First-principles data

tetragonal GeO2, migration of the Ag interstitial, path: the lowest for long-range travel along one line, charge +2 by HSE06 hybrid DFT (remark: the supercell may bias an open shell's anisotropy; not checked against measurements) → lowest principal value of the saddle's elastic dipole less the ground state's orientation average (positive if it expands the crystal) -1.9 eV, middle principal value of the saddle's elastic dipole less the ground state's orientation average (positive if it expands the crystal) 0.2 eV, highest principal value of the saddle's elastic dipole less the ground state's orientation average (positive if it expands the crystal) 0.2 eV
cubic Y2O3 (No. 206), migration of the S interstitial, path: the lowest for long-range travel, charge +2 by HSE06 hybrid DFT (remark: not checked against measurements) → lowest principal value of the saddle's elastic dipole less the ground state's orientation average (positive if it expands the crystal) -11.6 eV, middle principal value of the saddle's elastic dipole less the ground state's orientation average (positive if it expands the crystal) -2.1 eV, highest principal value of the saddle's elastic dipole less the ground state's orientation average (positive if it expands the crystal) 10.9 eV
cubic BAs, migration of the Mn interstitial, path: the lowest for long-range travel, charge +1 by r2SCAN meta-GGA (remark: not checked against measurements) → lowest principal value of the saddle's elastic dipole less the ground state's orientation average (positive if it expands the crystal) -3.3 eV, middle principal value of the saddle's elastic dipole less the ground state's orientation average (positive if it expands the crystal) 3.8 eV, highest principal value of the saddle's elastic dipole less the ground state's orientation average (positive if it expands the crystal) 14.6 eV
C-type Sc2O3, migration of the Pd interstitial, path: the lowest for long-range travel, charge 0 by HSE06 hybrid DFT (remark: a rival form or path lies close; not checked against measurements) → lowest principal value of the saddle's elastic dipole less the ground state's orientation average (positive if it expands the crystal) -3.6 eV, middle principal value of the saddle's elastic dipole less the ground state's orientation average (positive if it expands the crystal) 3.6 eV, highest principal value of the saddle's elastic dipole less the ground state's orientation average (positive if it expands the crystal) 13.5 eV